{"compound": "ordered Cs1.5Rb0.5Te", "space_group": "P-4m2", "system": "(001) in-plane biaxial strain of +1.5%", "method": "PET-OMat-S (machine-learned potential)", "remark": "without LO-TO splitting", "top zone-centre optical mode [1/cm]": 71}
{"compound": "Li4BaAs2", "space_group": "R-3m", "method": "PBEsol", "remark": "without LO-TO splitting", "top zone-centre optical mode [1/cm]": 408}
{"compound": "MoPt", "space_group": "Pmma", "system": "+0.5% uniaxial strain along [001]", "method": "PET-MAD-S 1.6 (machine-learned potential)", "remark": "without LO-TO splitting", "top zone-centre optical mode [1/cm]": 213}
{"compound": "Al4 C1 O4", "space_group": "Cmc2_1", "system": "uniaxial strain ε = -2% along [010]", "method": "r²SCAN", "remark": "without LO-TO splitting", "top zone-centre optical mode [1/cm]": 927}
{"compound": "Al1 Cl2 I1", "space_group": "C2/m", "method": "r2SCAN+D3(BJ)", "remark": "without LO-TO splitting", "top zone-centre optical mode [1/cm]": 551}
{"compound": "Nb1 W1", "space_group": "Fd-3m", "system": "uniaxial strain ε = -1% along [001]", "method": "PET-OMat-S (machine-learned potential)", "remark": "without LO-TO splitting", "top zone-centre optical mode [1/cm]": 245}
{"compound": "Y2Au3Zn", "space_group": "R-3m", "method": "MACE-MPA-0 (machine-learned potential)", "remark": "without LO-TO splitting", "top zone-centre optical mode [1/cm]": 170}
{"compound": "Ag1 O2 Y1", "space_group": "C2/m", "method": "PBEsol", "remark": "doubtful: it relaxed to a cell whose proportions differ from the given one's by over 8%; without LO-TO splitting", "top zone-centre optical mode [1/cm]": 610}
{"compound": "ordered Al0.5In0.5SiS3", "space_group": "Cm", "method": "MACE-MPA-0+D3(BJ) (machine-learned potential)", "remark": "without LO-TO splitting", "top zone-centre optical mode [1/cm]": 500}
{"compound": "ordered MgSe0.5Te0.5", "space_group": "R-3m", "method": "r²SCAN", "remark": "without LO-TO splitting", "top zone-centre optical mode [1/cm]": 308}
{"compound": "Cs1 Se4 Tl1 Y2", "space_group": "P-6m2", "system": "uniaxial strain ∥ [0001]: +1%, transverse dimensions constant", "method": "PBEsol", "remark": "without LO-TO splitting", "top zone-centre optical mode [1/cm]": 224}
{"compound": "Cd4 S5 Te2 Zn3", "space_group": "R3m", "system": "under biaxial strain of +1% in the (0001) plane, other dimensions fixed", "method": "Stillinger-Weber (force field)", "remark": "without LO-TO splitting", "top zone-centre optical mode [1/cm]": 420}